Calculated properties

According to r2SCAN+rVV10, the etch step (*O)3SiH + HF(g) + H2O(g) → (*O)3SiF + H2(g) + H2O(g) (HF replacing H, with H2O as the proton's relay) on α-cristobalite SiO2(101) with 4.9 Si-H per nm² (1.63 nm² cell) (remark: charges from the smooth valence density) has a Bader charge of the reacting Si atom at the transition state of 3.19 e, a Bader charge of the reacting F atom at the transition state of -0.84 e and a Bader charge of the reacting O atom at the transition state of -1.27 e.
At the r2SCAN+rVV10 level, the reaction C2H3O2* + H2 → AcOH + H* at a full inhibitor layer of acetic acid (bound by AcOH + NH2* → C2H3O2* + NH3; 4.3 per nm²) on amorphous Si3N4 with surface densities of 4.3 NH2 and 4.3 NH per nm² (1.16 nm² cell) (remark: one patch of a glass that a learned potential made; the slab has a lower form) shows a Bader charge of the reacting Si atom at the transition state of 3.13 e.